Simulation summary

With PBE0-D3(BJ)//ωB97X-D3(BJ), we obtain for the gas-phase ligand exchange Rh(hfac)(CO)2 + Al(CH3)3 → Rh(CH3)(CO)2 + Al(hfac)(CH3)2 (hfac: hexafluoroacetylacetonate) (remark: not checked against measurements) a ΔH of reaction at 298 K of -36.3 kJ mol⁻¹.
Calculations on the gas-phase reaction Ir(EtCp)(CO)2 → Ir(CO)2 + EtCp with ωB97M-V//PBE0-D3(BJ) (remark: not checked against measurements; spin-orbit coupling is treated only roughly) yield a molar reaction enthalpy at 298 K of 381.6 kJ mol⁻¹.
Calculations on the gas-phase reaction In(OEt)3 + H2O → In(OH)(OEt)2 + EtOH with ωB97M(2)//PBE0-D3(BJ) (remark: not checked against measurements) yield an enthalpy change of the reaction at 298 K of 2.0 kJ mol⁻¹.
Calculations on the gas-phase reaction HfH4 + NH3 → HfH3(NH2) + H2 with ωB97M-V//PBE0-D3(BJ) (remark: not checked against measurements) yield an enthalpy change of the reaction at 298 K of -132.7 kJ mol⁻¹, a reaction free energy at 298 K and 1 bar of -134 kJ mol⁻¹, a reaction free energy at 500 K and 1 bar of -136 kJ mol⁻¹ and a reaction free energy at 700 K and 1 bar of -138 kJ mol⁻¹.